Calculated properties

Compound  Symmetry  Theory  Result
Ba(SCN)Cl  P21/m  r2SCAN + SOC  energy separation of the spin-split valence bands 0.00 meV; coefficient α of the SOC-induced valence-band spin splitting 0.00 eV Å; conduction-band spin splitting Δc 0.00 meV; conduction-band spin-splitting coefficient α 0.00 eV Å
ZnSr2AsP  Cmc2_1, No. 36  r2SCAN + SOC  energy separation of the spin-split valence bands 0.00 meV; coefficient α of the SOC-induced valence-band spin splitting 0.14 eV Å; conduction-band spin splitting Δc 0.00 meV; conduction-band spin-splitting coefficient α 0.10 eV Å
LaSiP3  Pna21  r2SCAN + SOC  energy separation of the spin-split valence bands 1 meV; conduction-band spin splitting Δc 1 meV
C18H18S4  P21/c  r2SCAN + SOC  energy separation of the spin-split valence bands 0.00 meV; coefficient α of the SOC-induced valence-band spin splitting 0.00 eV Å; conduction-band spin splitting Δc 0.00 meV; conduction-band spin-splitting coefficient α 0.00 eV Å